According to r²SCAN, Zr8GeSi7 (Pm) has a mean formation energy of a set of vacancies of 2.29 eV.

According to r²SCAN, La3Ge5 (#155) has a mean formation energy of a set of vacancies of 1.25 eV.

According to r²SCAN, HfZrSi (#127) has a mean formation energy of a set of vacancies of 3.49 eV.

At the r²SCAN level, Sc2CoRhGe2 (#11) shows a mean formation energy of a set of vacancies of 2.00 eV.

According to r²SCAN, uranium trialuminide (#194) has a mean formation energy of a set of vacancies of 1.77 eV.

According to r²SCAN, Nb2OsAl3 (P63/mmc) has a mean formation energy of a set of vacancies of 2.49 eV.

At the r²SCAN level, MnCo3Si4 (R3) shows a mean formation energy of a set of vacancies of 1.01 eV.

At the r²SCAN level, Pt2Mo-type VNi2 (#71) shows a mean formation energy of a set of vacancies of 2.11 eV.